cubic Ba2OsInO6 (space group Fm-3m) by optB86b-vdW (remark: not the ground state) -> maximum local spin moment 1.962 μB
monoclinic KMnF3 (potassium manganese fluoride) (space group P21/m), (001) surface, 8.8 Å thick layer by HSE (remark: not the ground state) -> maximum local spin moment 4.445 μB
FeCo5 (space group P4/mmm), (101) surface, 14.3 Å film by HSE12 -> maximum local spin moment 3.330 μB
K2LiNiF6 (space group Fm-3m) by GGA-PBEsol -> maximum local spin moment 0.804 μB
HfSn4SSe9, P-for-Se substitution (site 2 of 9) in a sheet, 1/18 substitution by mBEEF -> maximum local spin moment 0.239 μB
zinc blende cadmium sulfide, vanadium-for-Cd substitution, 1/16 substitution by r²SCAN -> maximum local spin moment 2.373 μB
tetragonal ReCr2O6(100) (space group P42/mnm), 6.7 Å thick layer by r2SCAN+rVV10 -> maximum local spin moment 2.522 μB
NaMnSi2O6 pyroxene by optPBE-vdW -> maximum local spin moment 3.602 μB